| formula | system | theory | rise of the SiH3 (at 10.43 fs) [Å] | rise of the SiH3 (at 23.01 fs) [Å] | rise of the SiH3 (at 38.41 fs) [Å] | rise of the SiH3 (at 62.61 fs) [Å] | rise of the SiH3 (at 97.7 fs) [Å] | rise of the SiH3 (at 147.89 fs) [Å] |
|---|---|---|---|---|---|---|---|---|
| (2×1)-reconstructed Si(100) surface with one H per dimer atom, to which 5.1 HCl per nm² are then added | recoil ejection of SiH3 from the surface, 4.047 eV center-of-mass recoil of SiH₃ along the outward normal, with its Si atom 2.39 Å below the highest atom and 1 Si-Si bond to the substrate, cell area 1.18 nm², T = 0 K, one trajectory | r2SCAN molecular dynamics | 0.50 | 1.02 | 1.51 | 2.04 | 2.51 | 3.01 |